Computed values

Calculations on Hf3Zr6O (space group Cmc21) with r²SCAN, from the elastic constants yield a longitudinal elastic wave velocity of the polycrystalline aggregate of 4.72 km s⁻¹, a transverse elastic wave velocity v_t of the polycrystalline material of 2.62 km s⁻¹ and a Debye characteristic temperature from elastic data of 315 K.